{"formula": "α-cristobalite SiO2(101) with 4.9 single silanols per nm²", "case": "C atom (in C8H21HfN2O; bonded to 2 H, N and C; one of 4 alike) of the adsorbed product of the step O-Hf(NEt2)3* + H2O → O-Hf(NEt2)2(OH)* + HNEt2 (earlier: Hf(NEt2)4 binds at O-H and loses NEt2 as HNEt2), coverage 0.61 per nm²", "xc": "PBEsol ΔSCF on r2SCAN+rVV10 geometries", "remark": "not checked against measurements; the product may have lower forms", "core-level C 1s binding-energy shift (relative to C bonded to 2 H, N and C in gaseous Hf(NEt2)4) [eV]": -0.07}